First-principles data

- beta-gallium oxide (space group C2/m, no. 12), Hf(Ga)–V(Ga) pair, charge -1, spin 1/2, on the Ga site with 4 O at a mean 1.84 Å and the Ga site with 4 O at a mean 1.84 Å, about Cs symmetry, nucleus: Ga with 4 O at 1.83 to 1.86 Å, 3.27 Å from the atom with the most spin, mean of 2 alike: HSE06 (remark: this charge is never the stable one; the isotropic part lacks core polarization) ⁶⁹Ga isotropic hyperfine coupling -3.51 MHz, axial hyperfine coupling constant b of ⁶⁹Ga (with A∥ = a + 2b) 0.40 MHz
- gallium nitride, Nb(Ga), charge +1, spin 1/2, about C1 symmetry, nucleus: Ga with 4 N at 1.93 to 1.96 Å, 3.28 Å from the atom with the most spin, the lower in isotropic coupling's size of 2 such: HSE06 (remark: the isotropic part lacks core polarization) ⁶⁹Ga isotropic hyperfine coupling 79.0 MHz, axial hyperfine coupling constant b of ⁶⁹Ga (with A∥ = a + 2b) 3.67 MHz
- zinc-blende GaAs (space group F-43m), Ga on As's site next to S on As's site, charge +1, spin 1, about Cs symmetry, nucleus: Ga with 3 As at 2.43 to 2.47 Å and 1 Ga at 2.52 Å, 2.52 Å from the atom with the most spin, mean of 2 alike: HSE06 (remark: the ground state is unsure; the isotropic part lacks core polarization) ⁶⁹Ga isotropic hyperfine coupling 134 MHz, axial hyperfine coupling constant b of ⁶⁹Ga (with A∥ = a + 2b) 30.4 MHz